Simulation summary

According to HSE06 on r²SCAN+rVV10 geometries, monoclinic (P21/c) Hf0.5Zr0.5O2 with Y on 12.5% of the cation sites and compensating vacancies on 3.12% of the O sites (clamped to the polar phase's (001) plane at +2% biaxial strain, in its own lowest orientation, one quasi-random Hf14Zr14Y4O62 cell) (remark: not checked against measurements) has a highest occupied state relative to that of the polar Pca2_1 film (anion alignment) of 0.01 eV and a ΔEC relative to the polar Pca21 film (aligned at the anions) of -0.07 eV.
At the r²SCAN on HSE06 geometries level, Ga on Sn's site next to Nb on Sn's site in rutile SnO2 in P42/mnm (charge +1, spin 1/2, about Cs symmetry, nucleus: O with 1 Ga at 2.17 Å and 2 Sn at 2.19 to 2.21 Å, with the most spin) shows a ¹⁷O quadrupolar coupling constant CQ of -9.41 MHz and a site spin magnetisation (Voronoi-cell integration) of 0.727 electrons.
According to hybrid DFT (HSE06), a defect pair of La replacing Hf and Nb replacing Hf (La(Hf)–Nb(Hf)) in monoclinic HfO2 (charge -1, spin 1/2, about C1 symmetry, nucleus: Hf with 7 O at 2.04 to 2.25 Å, 3.51 Å from the atom with the most spin) has a site spin magnetisation (Voronoi-cell integration) of 0.001 electrons and a d-projected spin magnetization within the atom's PAW sphere of 0.001 electrons.
According to DD-RSH-CAM, K on Ce's site in ceria (CeO2) in Fm-3m has a most positive stable charge state of 1 e and a lowest stable charge state of -3 e.
According to DFT (r2SCAN), the 14 non-hydroxyl O atoms (those within 4 Å of the defect) at interstitial H (charge +1; as a hydroxyl; nearest metals Ga at 2.3 Å, Zn at 2.5 Å, Ga at 2.7 Å, In at 2.7 Å and Ga at 3.0 Å) in amorphous InGaZnO_x (In/Ga/Zn molar ratio 3/2/1) (remark: not checked against measurements; a learned potential made the glass; without the cell's charged background, about 0.2 eV higher per unit of positive charge) has a mean O 1s ΔBE (initial state, same atoms, defective minus defect-free) of 0.12 eV.
At the DFT (PBEsol) level, the band of the antisymmetric C-H stretch of CH3 bonded to N (the higher in wavenumber of 2 such; 2 modes per cell) at the reacting site before the step O-H* + O-SiMe2(NMe2)* → (O)2SiMe2* + HNMe2 (earlier: SiMe2(NMe2)2 binds at O-H and loses NMe2 as HNMe2) on amorphous InGaZnO4 slab bearing 6.9 OH per square nanometer of surface (1.2 nm² cell) (remark: one small patch, and a learned potential made the glass) shows a mean bond distance of the stretching bonds of 1.103 Å.
According to transition-state theory on ωB97M(2)//PBE0-D3(BJ), the gas-phase reaction GaH2Me → GaH + CH4 (remark: not checked against measurements) has a log10 of the high-pressure-limit rate constant in s⁻¹ at 200 °C of -17.3, a log10 of the high-pressure-limit rate constant in s⁻¹ at 300 °C of -11.8 and a log10 of the high-pressure-limit rate constant in s⁻¹ at 400 °C of -8.0.
According to DFT (PBEsol), V at the Σ5 (210)[001] symmetric tilt grain boundary in fcc Cu (one solute atom per 0.86 nm²) (remark: only its sign in r2SCAN was checked against measurements) has a Rice-Wang change in work of separation per solute atom, solute at its most stable site on either fracture surface (negative if embrittling) of -0.09 eV.
According to harmonic transition-state theory on rev-vdW-DF2, the reaction Al(CH3)2(Cp)* → Al(CH3)(Cp)* + CH3* on Al-terminated RuAl(100) (remark: this method missed its lab check on barriers; an adsorbate's ring lies on the surface, and has nearly left its metal) has a log10 of the forward rate coefficient in s⁻¹ at 200 °C of 5.1, a log10 of the forward rate coefficient in s⁻¹ at 300 °C of 6.5 and a log10 of the forward rate coefficient in s⁻¹ at 400 °C of 7.5.
At the HISS level, an Al-backed O dangling bond with its O replaced by Cl, near the amorphous-Al2O3/monolayer-WSe2 interface (1.2 Å into the amorphous Al2O3 from interface 2) (remark: one site in one model; shallow levels aren't counted; includes a wider rearrangement of the stack) shows a most stable charge state from VBM to CBM of ML WSe2 of 0.00 e.
According to HSE06 on r²SCAN geometries, a surplus Ni atom in BPSG with three B and two P atoms per 14 Si atoms (charge 0, mean over cells) (remark: not checked against measurements; the glass is a bond-switching model; an electronic state is unsure) has an energy barrier to migrate 10 Å from the most stable site of 1.91 eV.
At the DFT (r2SCAN) level, the recoil ejection of H from the surface of H-terminated Si0.5Ge0.5(100)-(2×1), one H per dimer atom, with added O at 13.1 nm⁻² (kick along the outward normal to the H atom, which has 1 H-O bond to the surface and is outermost, 1.22 nm² cell at 0 K) shows a pre-recoil H–O bond distance between the kicked species and the surface of 0.96 Å, a Bader charge on the kicked H atom before the kick of 0.66 e and an average net atomic charge (Bader) per O atom bonded to it before the recoil is applied of -1.46 e.
At the DFT (r2SCAN) level, hcp Ru (10-11)[1-210] symmetric tilt grain boundary containing Pd (substituting for Ru 2.3 Å from the boundary plane, one solute atom per 0.66 nm²) (remark: this method missed its lab check) shows an E_seg vs. substitutional solute in bulk Ru (E_seg < 0: segregation favored) of -0.12 eV.
At the r²SCAN-D4/SMD//B3LYP-D4 with no outer waters level, the aqueous conversion of [Cd(C3H4N2)2(H2O)4]²⁺ (octahedral, singlet, ligand bound by 2 ring N, protonated at ring N ×2) to [Cd(C3H4N2)2(H2O)5]²⁺ (pentagonal bipyramidal, singlet, ligand bound by 2 ring N, protonated at ring N ×2) (balanced by liquid water; ligand, in any protonation state: imidazole) (remark: not checked against measurements) shows a ΔG⦵ at 25 °C of 9.1 kJ mol⁻¹.
At the rev-vdW-DF2 level, atomic S on the Mo(111) surface (1.9 S atoms/nm², most stable site) shows a smallest of the three sulfur vibration frequencies in the rigid-lattice approximation of 147 cm-1, a middle of three vibrational eigenfrequencies with only the S atom free to move of 265 cm-1 and a frequency ν of the stiffest of the three localized S modes with the host held fixed of 270 cm-1.
According to DFT (r2SCAN), a Ga atom (bonded to 5 O; to 4 O without the defect; 2.73 Å from the defect) at interstitial H (charge -1; as a hydroxyl; nearest metals Zn at 2.7 Å, Ga at 2.7 Å, Ga at 2.9 Å, In at 2.9 Å and Ga at 3.2 Å) in amorphous InGaZnO_x (In/Ga/Zn molar ratio 1/3/2) (remark: such values missed their lab check; a learned potential made the glass; metals trap two of the electrons, and in HSE06 such forms are almost never as stable as charge +1) has a ⁷¹Ga quadrupole coupling constant (C_Q) of -9.0 MHz and an electric field gradient asymmetry parameter of 0.48.